Computed values

## carbon–silicon neutral-atom pair in isolation, lowest-energy electronic solution found, vs. two non-interacting atoms
scalar-relativistic MP2 results
remark: not checked against measurements
interaction energy ΔE_int at 0.7 Å: 85.74 eV
interaction energy ΔE_int at 0.8 Å: 54.83 eV
interaction energy ΔE_int at 0.9 Å: 34.76 eV
interaction energy ΔE_int at 1 Å: 20.72 eV
interaction energy ΔE_int at 1.1 Å: 11.01 eV
interaction energy ΔE_int at 1.4 Å: -1.668 eV

## bare Mo(110) slab, Hf atom (in C11H13Hf; bonded to H and 11 C, and to 3 Mo of the surface) of reacted HfCp2Me2 (split into C11H13Hf (on Mo) and CH3 (on Mo)), adsorbate coverage of 0.89 per nm²
r2SCAN on r2SCAN+rVV10 geometries results
remark: other products may be lower
ground-state QTAIM charge of Hf: 1.92 e
Bader charge of Hf with the core hole (hole charge included): 1.58 e
ΔN_Bader of the adsorbate (core-hole state minus ground state, overestimates charge transfer): 1.00

## non-crystalline HfO2 with 6.7 surface OH groups per square nanometer, reaction OH* + AcOH → OAc* + H2O (AcOH = acetic acid), surface cell area 1.19 nm²
r2SCAN+rVV10 results
remark: this method missed its lab check on barriers; one patch of a glass that a learned potential made
E_TS − E_IS, with the adsorbed state as initial state (IS): 0.17 eV
apparent barrier (transition state vs. separated reactants): -1.16 eV

## Cu(111) (clean surface), bis(ethylcyclopentadienyl)ruthenium adsorbed on a full inhibitor layer of methanethiol (bound by MeSH → CH3S* + ½ H2; 6.1 per nm²), less one molecule per cell,, surface cell area 1.48 nm²
transition-state theory on optB88-vdW//r2SCAN+rVV10 results
remark: not checked against measurements; the inhibitors move aside, over an unknown barrier; with estimated vibrations
activation energy for molecular desorption from the Arrhenius equation at 250 °C: 0.88 eV
log10 of the rate constant for non-dissociative desorption in s⁻¹ at 150 °C: 7.8
log10 of the rate constant for non-dissociative desorption in s⁻¹ at 250 °C: 9.8
log10 of the rate constant for non-dissociative desorption in s⁻¹ at 350 °C: 11.1